Computed values

Calculations on As on Se's site in MgZn2Se3 [Cc] with r²SCAN, against HSE06's band edges yield a depth of the defect's deepest level from the nearer band edge of 1.17 eV and a dopant acceptor level above the VBM of 1.17 eV.